Simulation summary

1. Cu4PtTi (F-43m, #216): PET-MAD-S 1.6 (machine-learned potential) bulk modulus 159 GPa
2. Zr4AsC2S (P-6m2, #187): MACE-MPA-0 (machine-learned potential) bulk modulus 157 GPa
3. Mg2S3O (P21): DFT-PBEsol bulk modulus 72 GPa
4. NiCoAl (Cmcm): PET-OMat-S (machine-learned potential) bulk modulus 166 GPa
5. Mg2Si2P3Sb (C2, #5): SevenNet-l3i5 (machine-learned potential) bulk modulus 61 GPa
6. Rb4CsH5 (R-3m): optB88-vdW bulk modulus 16 GPa
7. Nb2Si3C5 (P3m1): MACE-MPA-0 (machine-learned potential) bulk modulus 159 GPa
8. PdFeP (P4/nmm, #129): SevenNet-l3i5 (machine-learned potential) bulk modulus 223 GPa
9. NiTiAl2 (P3m1): DFT-HSE06 bulk modulus 117 GPa
10. HfCu2Ba2Se3S2 (C2/m, #12): MACE-MPA-0 (machine-learned potential) bulk modulus 47 GPa
11. MnVK2F6 (Fm-3m, #225): DFT-PBEsol bulk modulus 74 GPa
12. VNbTa10 (C2/m, #12): PET-OMat-S (machine-learned potential) bulk modulus 184 GPa
13. HgCdMg2Se4 (I-4, #82): MACE-MPA-0 (machine-learned potential) bulk modulus 41 GPa
14. Y2SiMoO8 (I-4, #82): CHGNet 0.3.0+D3(BJ) (machine-learned potential) (remark: doubtful: the cell is unstable against strain in DFT) bulk modulus 168 GPa
15. MnPdNi4 (F-43m): DFT-r2SCAN (remark: doubtful) bulk modulus 181 GPa
16. Al3P2As (P3m1, #156): PET-OMat-S (machine-learned potential) bulk modulus 77 GPa
17. SrNa2AsF (P4/mmm, #123): DFT-PBEsol bulk modulus 41 GPa
18. HfSnSSe3 (P3m1, #156): PET-OMat-S+D3(BJ) (machine-learned potential) bulk modulus 38 GPa
19. CoNaF6 (R-3, #148): DFT-PBEsol bulk modulus 10 GPa
20. SrCd4 (I4/mmm): DFT-PBEsol bulk modulus 45 GPa
21. CoFe2Ge (F-43m, #216): DFT-PBEsol bulk modulus 226 GPa
22. In2Sc3YN6 (P3m1, #156): DFT-PBEsol bulk modulus 193 GPa
23. Ba2CoIr3As4 (C222): DFT-PBEsol (remark: doubtful: it relaxed to a cell whose proportions differ from the given one's by over 8%) bulk modulus 87 GPa
24. GaMo2C (R3m, #160): DFT-PBEsol bulk modulus 214 GPa